Formula & Symmetry & observed & Method & Result \\
\hline
Gd2O2(CO3) (gadolinium oxycarbonate) & Cmcm & - & r2SCAN meta-GGA & energy of formation -2.99 eV per atom \\
HfSnS3 & Pnma & - & r2SCAN+rVV10 & energy to give off solid S 1.10 eV per S atom; mass that the first step gives off as S 8.1 % \\
Na2CdSiS4 & I-4 & - & HSEsol & calculated least direct gap 4.06 eV; density 2.76 g/cm³; energy above competing phases 18 meV/atom \\
ScVF6 & Fm-3m & - & r2SCAN+U & swelling on filling with Li -9.0 %; mean voltage on filling with Li 2.41 V; mean binding energy of Li in the voids 2.41 eV per atom; energy above rivals once filled with Li 34 meV per atom; mean voltage of filling it with Li 2.41 V \\
Cs3GdI6 & P-31c & - & DFT (PBE) & volume 63.0 Å³ per atom \\
spinel Ni3O4 & - & - & DFT (PBE) & shear modulus 50 GPa; Young's modulus 138 GPa \\
BaTaNbO6 & P312 & - & DFT (PBE) & energy of formation -2.94 eV per atom \\
CuScSe2 & P3m1 & CuScSe2 (trigonal, P-3): density 5.39 g/cm³ (X-ray) & r2SCAN+rVV10 & density 5.36 g/cm³; energy above competing phases 14 meV/atom; cohesive energy 4.72 eV/atom \\